GGA-PBEsol predicts that Ba3CaTe4 (Cmmm) (-1% biaxial strain parallel to (001)) has an energy relative to the unstrained cell of 1.568 meV/atom and a mean in-plane stress, positive in tension of -0.651 GPa. GGA-PBEsol gives MgCd2S3 (P3m1) (ε_biax = -3% in the (0001) plane, all other strains zero) an energy relative to the unstrained cell of 19.38 meV/atom and a mean in-plane stress, positive in tension of -4.566 GPa. PET-OMAD-S (machine-learned potential) predicts that ZrVW4 (F-43m) (remark: without LO-TO splitting) has a top optical phonon of 293 cm-1. r²SCAN predicts that Fe3Zn (R-3m) has a lattice constant a of 5.150 Å, a lattice constant c of 6.309 Å, a density of 8.006 g/cm³, a mean distance to the nearest neighbour of 2.575 Å and a mean distance from Zn to its 12 nearest neighbours of 2.575 Å.